DFT results

compound & symmetry & case & method & remark & result & measured \\
\hline
CaLa5(1 1 0) surface & P4/mmm & 7.7-Å-thick slab & DFT (r2SCAN) & - & E_vac − EF 2.81 eV & - \\
InGa3Al2N6 & P3m1 & neutral v_N (site 4 of 6), 36-atom host supercell, chemical potentials taken from the elemental phases & SevenNet-0+D3(BJ) (machine-learned potential) & - & energy of formation 3.99 eV & - \\
ScAuSn(10-10) surface & P63mc & 3.9-Å-thick slab & DFT (r2SCAN) & - & E_surf 1.36 J/m^2 & - \\
Y2PtIn(1 1 0) surface & P4/mmm & 12.5-Å-thick slab & rMS-RPBEl & doubtful: it includes the strain energy of another functional's geometry & E_surf 0.93 J/m^2 & - \\
Ti3Pd5 & Ibam & neutral Ti vacancy (next to 10 Pd and 2 Ti), 32-atom cell, Pd-rich & PET-MAD-S 1.6 (machine-learned potential) & - & energy of formation 0.73 eV & - \\
lithium niobate-type ZnGeO3 & - & Ag_Zn, 1 out of 14 & r²SCAN+D3(BJ)-ATM & - & total spin moment per cell 1 Bohr magnetons; largest atomic spin magnetic moment 0.439 Bohr magnetons & - \\
Ti4Fe2As3 & - & thin (010)-oriented layer, ~11 Å thick ({10-10} of the parent hexagonal lattice), outermost Ti replaced by Zr & optPBE-vdW & - & net magnetic moment μ 0.35 Bohr magnetons per atom & - \\
MoAl5 & R-3c & Zn_Mo, doped with 25% zinc & vdW-DF3-opt1 & - & average DOS within approximately ±0.4 eV of the Fermi level 0.368 states/eV per atom & - \\
Ta3MoS6Se2 & Imm2 & neutral v_Ta (next to 4 S and 2 Se), 24 atoms per supercell & HSE06+D3(BJ) & - & average DOS within approximately ±0.4 eV of the Fermi level 0.422 states/eV per atom & - \\
Hf2Ni2Sn(1 0 0) surface & P42/mnm & 3.5-Å-thick slab & hybrid DFT (HSE06) & - & calculated band gap 0.00 eV & - \\
Ta3Nb2Ge & Cmmm & - & DFT (r2SCAN) & - & mean atomic volume 17.5 Å^3/atom & - \\
ZnTe(10-10) surface & P63mc & 3.7-Å-thick slab & DFT-PBEsol & - & E_surf 0.28 J/m^2 & ZnTe (F-43m): surface energy 0.56 J/m² ((110) face, fracture energy, fracture experiments) \\